First-principles data

* a free-standing (110) film of 8 cation layers cut from monoclinic (P21/c) ZrO2, with 1 × (O replaced by NH) on each face per 39 Å² cell: one-shot HSE06 on r2SCAN+rVV10 orbitals and geometries (remark: not checked against measurements) surface formation energy (mean of both faces, relative to the crystal and free NH3 and H2O at 0 K) 1.9 J m-2, total energy referenced to the monoclinic (P21/c) bulk crystal and isolated NH3 and H2O at T = 0 K 556.3 meV per cation, energy per O-to-NH exchange on the clean film by reaction with NH3 and loss of H2O (products minus reactants) 1.149 eV
* (2×1) Si(100) with Cl on every dimer atom, one each, etch step (*Ge)SiCl3 + Cl(g) → *Ge• + SiCl4(g) (Cl• breaking the last Si-Ge back bond, from the Si side; once the site has reacted with 2 Cl2; Ge in place of two of the site's Si neighbours), in-plane supercell area: 1.18 nm2: HSE06-D3(BJ)//r2SCAN+rVV10 with a ωB97M-V cluster correction (remark: not checked against measurements; includes the strain of a crowded layer; without the halogen atom's spin-orbit coupling) binding energy of the reactant on the surface before reaction (negative if bound) -0.20 eV
* tetragonal STO in I4/mcm, strontium–oxygen divacancy (V_Sr–V_O), charge +1, spin 1/2, on the O site with 4 Sr and 2 Ti at a mean 2.49 Å, about C1 symmetry, nucleus: Sr with 11 O at 2.58 to 2.82 Å, 2.58 Å from the atom with the most spin: HSE06 (remark: this charge is never the stable one; some of the distortion may be the host's own; the isotropic part lacks core polarization) strontium-87 hyperfine tensor eigenvalue closest to zero 5.37 MHz, strontium-87 hyperfine tensor eigenvalue with the middle absolute value 6.40 MHz, largest-magnitude principal value of the ⁸⁷Sr hyperfine tensor 7.08 MHz
* reaction TiI4(g) + 2 SiH4(g) → TiSi2(s) + 2 H2(g) + 4 HI(g), per TiI4 consumed: r2SCAN+rVV10//rev-vdW-DF2 (remark: this method missed its lab check, putting depositions too far uphill) reaction energy without zero-point or thermal corrections 2.73 eV, Gibbs free energy of reaction at 200 °C and 1 bar partial pressure of each gas 0.89 eV, Gibbs free energy of reaction at 300 °C and 1 bar partial pressure of each gas 0.55 eV, Gibbs free energy of reaction at 400 °C and 1 bar partial pressure of each gas 0.20 eV
* gas-phase reaction GeMe3(Me-amd) → GeMe2(Me-amd) + Me, Me-amd: N,N'-dimethylacetamidinato: ωB97M(2)//PBE0-D3(BJ) bond dissociation enthalpy (BDE) at 298 K 340.8 kJ/mol
* clean (111) surface of rhodium, C atom (in C4H13NSi2; bonded to 3 H and Si; one of 4 alike) of reacted SiMe3(NHSiMe3) (split into C4H13NSi2 (on Rh) and 2 × CH3 (on Rh)), adsorbed at an areal density of 1.01/nm²: RPBE ΔSCF on r2SCAN+rVV10 geometries (remark: not checked against measurements; other products may be lower; the hole is probably overscreened in this small cell) core-level C 1s binding-energy shift (relative to C bonded to 3 H and Si in gaseous SiMe3(NHSiMe3), after adding the adsorbate-free surface's work function) -0.31 eV
* elementary step HCO* + * → CH* + O* on Ru(10-11): harmonic transition-state theory on optB88-vdW//rev-vdW-DF2 (remark: the same calculation in rev-vdW-DF2 missed its lab check on barriers) base-10 logarithm of the forward reaction rate constant in s⁻¹ at 200 °C 7.4, base-10 logarithm of the forward reaction rate constant in s⁻¹ at 300 °C 8.4, base-10 logarithm of the forward reaction rate constant in s⁻¹ at 400 °C 9.1, log10 of the reverse reaction rate per site in s⁻¹ at unit coverages and 300 °C -3.0
* regular Hf–O bond near the interface between amorphous SiO2 and amorphous HfO2 on top of it, 2.1 Å into the amorphous HfO2 from interface 1, total charge 0, reaction: among the atoms of Hf-O + H2O, a step that breaks Hf-O, Hf-O, Hf-O and O-H and forms Hf-O, Hf-O, Hf-O, Hf-O, Hf-O and O-H: HISS + transition-state theory with a kT/h prefactor (remark: one path at one site in one model; a more direct path may be much lower; not checked against measurements) log10(k_forward [s⁻¹]), ZPE included, at 125 °C -17.6, log10(k_forward [s⁻¹]), ZPE included, at 400 °C -4.9, log10 k_−1 (k_−1 in s⁻¹, reverse step, ZPE-corrected) at 125 °C 1.9, log10 k_−1 (k_−1 in s⁻¹, reverse step, ZPE-corrected) at 400 °C 6.6
* amorphous Al2O3 with 7.2 OH per nm², reaction Si(nBu)(OH)3 → C4H11O3Si* + H* (by O-H scission; Si(nBu)(OH)3 = butyltrihydroxysilane), 1.11 nm² cell, gas at 10 Pa: transition-state theory on rev-vdW-DF2//r2SCAN+rVV10 (remark: this method missed its lab check on sticking probabilities; crowded by its periodic images; one patch of a glass that a learned potential made; the slab has a lower form) lg(k/s⁻¹) for the reaction starting from the adsorbed state, 250 °C 9.0
* the third transition state in the aqueous cleavage of the Si-N bond of Si(NHSiH3)2F-NHSiH3 (a cluster model of silicon nitride) by HF with H3O⁺, 3 further explicit waters, etchant at 1 mol/L, its parts already together, associative path; at this point: Si-O forms: B3LYP-D4/C-PCM distance between the central Si and the leaving N 1.712 Å, imag. freq. (abs. value) 95 cm-1, forming Si–O bond distance 2.838 Å, ∠(incoming group···central atom–leaving group) 177 °
* (0001) facet of wurtzite-type ZnO bearing 5.6 bridging hydroxyl (OH) groups per square nanometer, reaction O-H* + RuO4 → O-RuO3(OH)*, 1.08 nm² supercell, gas pressure 10 Pa: transition-state theory on rev-vdW-DF2//r2SCAN+rVV10 (remark: this method missed its lab check on sticking probabilities; a higher saddle may lie on the way; includes a rearrangement of the surface; other bonds change too; the path was followed in a higher electronic state; the polar slab has an unscreened field; the product can fall back, so it assumes a further step that takes 1 s) log10(net TOF / s⁻¹) at 150 °C, without competing reactions -3.9, log10(net TOF / s⁻¹) at 250 °C, without competing reactions -5.5, log10(net TOF / s⁻¹) at 350 °C, without competing reactions -6.6, log10(net TOF / s⁻¹) at 450 °C, without competing reactions -7.4
* an isolated pair of neutral Be and B atoms, lowest electronic state found, spin-unrestricted: scalar-relativistic r2SCAN spin-squared expectation value ⟨S²⟩ at 1.2 Å 3.77, spin-squared expectation value ⟨S²⟩ at 1.3 Å 3.77, spin-squared expectation value ⟨S²⟩ at 1.4 Å 3.77, spin-squared expectation value ⟨S²⟩ at 1.5 Å 3.77
* dissociation of LuOF into LuF and O in the gas phase: PBE0-D3(BJ)//ωB97X-D3(BJ) (remark: not checked against measurements) bond cleavage energy at 0 K 5.09 eV
* low quartz (silicon dioxide), complex of an O-site vacancy and a Hf dopant on a Si site (V_O–Hf_Si), charge +1, spin 1/2, about C1 symmetry, nucleus: Hf with 3 O at 1.88 Å, part of the defect, 3.02 Å from the atom with the most spin: r2SCAN on HSE06 geometries (remark: this charge is never the stable one) atomic spin population (Voronoi partitioning) 0.284 electrons
* F⁻-induced Si–Ge bond scission in the SiGe model cluster SiH(GeH3)(SiH3)-GeH3 in water, associative pathway, 3 additional explicit waters, etchant concentration 1 mol/L: LC-ωPBE-D3(BJ)/SMD//B3LYP-D4 (remark: this method missed its lab check; the change with temperature is unreliable; ωB97M-V's barriers for Ge and SiGe are far above those from measured etch rates) base-10 logarithm of the per-bond Eyring rate in s⁻¹ at 80 °C and an etchant concentration of 1 mol L⁻¹ -5.7
* bixbyite indium(III) oxide, complex of interstitial O and a Ti dopant on an In site (O_i–Ti_In), charge 0, spin 1/2, on the In site with 6 O at a mean 2.19 Å, about C1 symmetry, nucleus: In with 6 O at 2.12 to 2.27 Å, 2.64 Å from the atom with the most spin: HSE06 (remark: this charge is never the stable one) atomic spin population (Voronoi partitioning) 0.002 electrons, s-projected spin magnetization within the atom's PAW sphere -0.003 electrons, N_p↑ − N_p↓ in the atom's PAW sphere -0.001 electrons, d-projected spin magnetization within the atom's PAW sphere 0.002 electrons